Formula; Space group; Theory; Remark; Energy of mixing from Hg4S3Se and Hg4S3Te in the Pmn21 structure [meV/atom]
Hg8S6TeSe; Pm; HSE12; doubtful: it includes the strain energy of another functional's geometry; 1.882